DFT results

With RPBE, we obtain for MnVFe2Co2Si2 (P-4m2) a density of states within about 0.4 eV of the Fermi energy of 0.496 states/eV per atom, a degree of spin polarisation around EF of 78.17 % and a highest spin moment of any atom of 3.138 Bohr magnetons.

With PBE+D3(BJ), we obtain for P at the S position (site 3 of 3) in TiSnS₃Te (P3m1) (-0.5% biaxial strain in the (0001) plane (indexed on the ordered cell), 16.7% P doping) a density of states within about 0.4 eV of the Fermi energy of 0.329 states/eV per atom.

With DFT-LDA, we obtain for In at the Sn position in a sheet of tin titanium selenide SnTiSe₄ (with 16.7% indium) a density of states within about 0.4 eV of the Fermi energy of 0.329 states/eV per atom.

With DFT (r2SCAN), we obtain for Zn at the Au position (site 2 of 3) in Au-Cu-Sn compound Au₅CuSn₆ (P3̄m1) (with 6.67% zinc) a density of states within about 0.4 eV of the Fermi energy of 0.316 states/eV per atom.

With DFT-LDA, we obtain for the Co-Cu compound Co₃Cu (C2/m) a density of states within about 0.4 eV of the Fermi energy of 1.099 states/eV per atom, a degree of spin polarisation around EF of -47.77 % and a highest spin moment of any atom of 1.585 Bohr magnetons.

With DFT (r2SCAN), we obtain for the zirconium osmium phosphide ZrOsP (P31m) (remark: doubtful: the average over energy may be far from the value at the Fermi level itself, and can even change the other way) a density of states within about 0.4 eV of the Fermi energy of 0.442 states/eV per atom.

With r2SCAN+D3(BJ), we obtain for Sb2STe2 (C2/m) (remark: doubtful: the average over energy may be far from the value at the Fermi level itself, and can even change the other way) a density of states within about 0.4 eV of the Fermi energy of 0.031 states/eV per atom.

Calculations on the Ca-Pd-In compound Ca₂Pd₂In (C2/c) with DFT-LDA yield a density of states within about 0.4 eV of the Fermi energy of 0.421 states/eV per atom.

With optB86b-vdW, we obtain for a neutral Ti antisite on the Nb site in titanium tantalum niobium carbide TiTaNbC₃ (P3m1) (24-site supercell) a density of states within about 0.4 eV of the Fermi energy of 0.322 states/eV per atom.

Calculations on the Zr-Ti-Li compound ZrTiLi₂ (Imma) with PW91 yield a density of states within about 0.4 eV of the Fermi energy of 0.820 states/eV per atom, a modulus of rigidity (Hill average) of 16.89 GPa, a polycrystalline Young's modulus (Hill) of 43.25 GPa, a maximum zone-centre vibrational frequency of the computational cell of 361.4 cm-1, an alloy formation enthalpy from the P4/nmm parent compounds ZrLi and TiLi of 15.20 meV per atom and a νH of 0.280.

With WC, we obtain for the calcium nitride Ca₂N (R3̄m) a density of states within about 0.4 eV of the Fermi energy of 0.304 states/eV per atom.

With DFT (PBE), we obtain for Cl substituting for Te (next to 3 Ti) in a sheet of TiPtSe2Te2 (1 in 8) a density of states within about 0.4 eV of the Fermi energy of 0.509 states/eV per atom.

With r2SCAN+rVV10, we obtain for a neutral Mo vacancy (site 2 of 2) in Mo3CrN4 (P-6m2) (32-atom cell) (remark: doubtful) a density of states within about 0.4 eV of the Fermi energy of 0.498 states/eV per atom.

Calculations on Ti4C3N (R-3m) with revPBE yield a density of states within about 0.4 eV of the Fermi energy of 0.214 states/eV per atom.

Calculations on the Be-Cu-Cd compound Be₄CuCd (F4̄3m) with DFT (r2SCAN) (remark: doubtful) yield a density of states within about 0.4 eV of the Fermi energy of 0.147 states/eV per atom.

With revPBE+D3(BJ), we obtain for neutral Li at an interstitial site in Si₂CGe (P4̄m2) (32-site supercell) a density of states within about 0.4 eV of the Fermi energy of 0.158 states/eV per atom.

With r2SCAN+rVV10, we obtain for Sb at the Se position in TaWS₂Se₂ (P6̄m2) (site fraction 1/8) (remark: doubtful) a density of states within about 0.4 eV of the Fermi energy of 0.447 states/eV per atom.

Calculations on Ag at the Au position in Au-In-Sn compound AuInSn₂ (P4mm) (with 12.5% silver) with DFT (PBEsol) (remark: doubtful) yield a density of states within about 0.4 eV of the Fermi energy of 0.381 states/eV per atom.

With DFT (PBE), we obtain for Hf at the Ti position (site 2 of 2) in titanium tantalum silicide Ti₃TaSi₈ (C222) (site fraction 1/6) a density of states within about 0.4 eV of the Fermi energy of 0.281 states/eV per atom.

With DFT-LDA, we obtain for a neutral Ta-on-W antisite in Ta2WMoN4 (P-6m2) (32-atom cell) a density of states within about 0.4 eV of the Fermi energy of 0.310 states/eV per atom.

With LAK, we obtain for a neutral vacant C site (site 3 of 3) in tantalum titanium carbide Ta₃Ti₂C₅ (C2/m) (30-site supercell) a density of states within about 0.4 eV of the Fermi energy of 0.278 states/eV per atom.

With PBE+D3, we obtain for B at the C position (site 1 of 2) in Pb₄C₃Ge (P4̄m2) (with 16.7% boron) (remark: doubtful: the average over energy may be far from the value at the Fermi level itself, and can even change the other way) a density of states within about 0.4 eV of the Fermi energy of 0.168 states/eV per atom.

Calculations on Hf at the Nb position (next to 12 Co and 4 Nb) in Ta-Nb-Co compound TaNb₃Co₈ (P4̄m2) (site fraction 1/6) with DFT (PBEsol) yield a density of states within about 0.4 eV of the Fermi energy of 1.397 states/eV per atom.

Calculations on F substituting for O in α-SnO (P4/nmm) (1 in 16) with r2SCAN+D3(BJ) yield a density of states within about 0.4 eV of the Fermi energy of 0.066 states/eV per atom.